Simulation summary

## wurtzite GaN alloyed with Mg and Zr at 8.33% and 8.33% of the cation sites, respectively, (0001) film, 0% epitaxial strain, one Ga40Mg4Zr4N48 SQS supercell, single-domain state
r²SCAN results
remark: not checked against measurements
elastic stiffness constant C11: 318 GPa
elastic stiffness constant C12: 132 GPa
elastic stiffness constant C13: 103 GPa
elastic stiffness constant C33: 319 GPa
elastic stiffness constant C44: 85 GPa

## wurtzite GaN alloyed with Ca and Ti at 25% and 25% of the cation sites, respectively, zero external stress, random alloy modelled by one Ga24Ca12Ti12N48 SQS, no domain walls
r²SCAN results
remark: not checked against measurements
elastic stiffness constant C11: 227 GPa
elastic stiffness constant C12: 122 GPa
elastic stiffness constant C13: 109 GPa
elastic stiffness constant C33: 194 GPa
elastic stiffness constant C44: 64 GPa

## wurtzite AlN alloyed with Li and Hf at 12.5% and 25% of the cation sites, respectively, zero external stress, random alloy modelled by one Al30Hf12Li6N48 SQS, no domain walls
PBEsol results
remark: not checked against measurements
elastic stiffness constant C11: 264 GPa
elastic stiffness constant C12: 131 GPa
elastic stiffness constant C13: 121 GPa
elastic stiffness constant C33: 137 GPa
elastic stiffness constant C44: 100 GPa

## w-Al0.75Sc0.25N:La with La at 8.33% of cation sites, (0001) film, +1% epitaxial strain, one Al32Sc12La4N48 SQS supercell, single-domain state
PBEsol results
remark: not checked against measurements
elastic stiffness constant C11: 248 GPa
elastic stiffness constant C12: 130 GPa
elastic stiffness constant C13: 117 GPa
elastic stiffness constant C33: 195 GPa
elastic stiffness constant C44: 82 GPa